Calculated properties

With HSE06 hybrid DFT, we obtain for SbAsS3 (Pnma) a theoretical smallest direct gap of 2.06 eV and a theoretical E_g (with SOC) of 1.92 eV. In experiments on SbAsS3 (amorphous), the optical gap is 1.93 eV (film, 298 K, indirect allowed Tauc fit, as-prepared, optical transmission).
With r2SCAN meta-GGA, we obtain for Cu4Au3Al (P4/mmm) a shear modulus G of 39 GPa and a Young modulus of 108 GPa.
Calculations on In2TeS2 (I41md) with r2SCAN+rVV10 yield a ΔE_f of -0.6 eV atom⁻¹.
With HSE06 hybrid DFT, we obtain for potassium sulphite (K2SO3) (P-3m1) a theoretical smallest direct gap of 6.37 eV, a crystallographic density D_x of 2.41 g/cc and an E_hull (compound itself excluded from the hull) of 89 meV per atom.
Calculations on Ta3W5 (Im-3m) with r2SCAN meta-GGA yield a B_0 of 276 GPa.
Calculations on the (1 1 0) surface plane of Pu2Al3Si4 (Cmce) with r2SCAN meta-GGA yield an E_vac − E_F of 3.7 eV.
Calculations on the (111) surface of Mo8BrF47 (I4mm) with r2SCAN+rVV10 yield a γ_surf of 0.0 J m⁻².
With DD-r2SCANH, we obtain for MgCrO4 (C2/m) a theoretical electronic band gap of 5.2 eV.
Calculations on interstitial H (H_i) in Bi10Te3 (R-3m) with r2SCAN meta-GGA yield a binding energy E_b of one inserted H atom of -1.09 eV, a V(host + one H atom) − V(host) of 2.8 Å3 and a net spin moment change of the simulation cell after inserting one hydrogen atom of 0.00 μB.
With r2SCAN meta-GGA, we obtain for a dilute S solute in YTaN2 (Pnma) an enthalpy of solution of S substituting for N of -0.74 eV, a heat of solution of sulfur on the nitrogen sublattice at the solubility limit of 2.31 eV and a misfit volume of substitutional sulfur on the nitrogen sublattice of 10.6 Å3.
With HSE06 hybrid DFT, we obtain for SrPbGeO4 (P212121) a volume per atom of 16 Å³/atom.
With r2SCAN meta-GGA, we obtain for Cu2InBS4 (I-42m) a ΔE_f of -0.5 eV atom⁻¹.
Calculations on the (0 0 1) surface plane of CdIn2F4 (I4/mmm) with r2SCAN+rVV10 yield an EA (semi-local DFT) of 3.71 eV and a semi-local DFT ionization potential (IP) of 4.61 eV.
With r2SCAN meta-GGA, we obtain for Hf5VSb2 (I4/mcm) a volume per atom of 21 Å³/atom.
Calculations on the (1 1 0) surface plane of MnNi4 (I4/m) with r2SCAN meta-GGA yield a γ_surf of 2.4 J m⁻².
With r2SCAN meta-GGA, we obtain for the (1 3 1) surface plane of Fe3Al2Si4 (Cmcm) (nonmagnetic calculation) a γ_surf of 2.1 J m⁻².